{"compound": "bare W(110) slab", "system": "surface W atom (bonded to 10 W, and to Si of the adsorbate; 0.1 Å above the adsorbate-free surface's top heavy atom) beside the adsorbed product of the step SiH2Cl2 → SiH2Cl* + Cl*, coverage = 0.88/nm2", "method": "r²SCAN on r²SCAN+rVV10 geometries", "remark": "the product may have lower forms", "Q_Bader of W (ground state) [e]": 0.08, "Bader charge on core-ionised W, counting the hole's positive charge [e]": -0.53}